DFT results

## triclinic Be2H3BO5 (P1), neutral v(Be) defect (site 1 of 2), 33-atom supercell
DFT (LDA) results
total magnetization of the cell: 1.999 μ_B
largest atomic spin magnetic moment: 0.401 μ_B

## orthorhombic cesium cadmium sulfide (Cs2CdS2) (Ibam), neutral v(Cd) defect, 50-atom supercell
DFT-PBEsol results
total magnetization of the cell: 1.998 μ_B
largest atomic spin magnetic moment: 0.195 μ_B

## rhombohedral BaPdAg2In4 intermetallic (R-3m), Fe(Pd) defect, 1-in-4 replacement
DFT-PBEsol results
remark: doubtful
total magnetization of the cell: 2.16 μ_B

## Cu2ZnSnS4 (I-4), Pt substituting for Zn, 1 in 4
DFT-r2SCAN results
remark: doubtful: the moment doesn't fit the electron count, so bands are partly filled on this k-mesh
total magnetization of the cell: 0.603 μ_B
largest atomic spin magnetic moment: 0.187 μ_B